Simulation summary

When Fe14CoSi (Cmmm) is calculated with r²SCAN, the bulk modulus is 177 GPa. When monoclinic Hf4Ca3SrO12 (Pm, no. 6) is calculated with r²SCAN, the bulk modulus is 169 GPa. We ran r²SCAN on orthorhombic Ti3CBi (Cmcm, no. 63) and found that its bulk modulus is 120 GPa. When rhombohedral Cu3K3P2 (R-3m, no. 166) is calculated with r²SCAN+rVV10, the bulk modulus is 33 GPa.